Computed values

formula, symmetry, method, remark, magnetization M [μ_B/atom], measured
Cu2Mn2OTe2, I4/mmm, DFT-r2SCAN, -, 0.00, -
SnSb2Te4, R3m, r2SCAN+rVV10, -, 0.00, -
Ti3Se2S2Cl4, P2/m, HSEsol, -, 0.00, -
MgPdHg, P-3m1, DFT-r2SCAN, -, 0.00, -
DyMg3, P6_3/mmc, DFT-PBE, 4f moments left out, 0.00, -
CuZrTi2S6, R-3, DFT-r2SCAN, -, 0.00, -
Sn4P3, R-3m, DFT-PBE, -, 0.00, -
FeVO3, Pna2_1, DFT-r2SCAN, -, 0.00, "FeVO3 (phase not stated): saturation moment per atom 0.03 μB (4.2 K, at 11 kG, weak net moment, vibrating coil magnetometer)"